Computed values

Sc3GaGe (Pm-3m); rev-vdW-DF2; heat of formation: -0.2 eV/atom